Calculated properties

Compound  Space group  System  Method  Remark  Highest Γ-point phonon frequency [cm^-1]
BaSrHgP2  Cmc21  -  PET-OMat-S (machine-learned potential)  without LO-TO splitting  235
IrRu2W  Cmcm, No. 63  -  MACE-MPA-0 (machine-learned potential)  without LO-TO splitting  214
Ga3PtSr  I4mm, No. 107  at 5 GPa  MACE-MPA-0 (machine-learned potential)  without LO-TO splitting  197
InAlP2  P-4m2  -  HSE06  without LO-TO splitting  435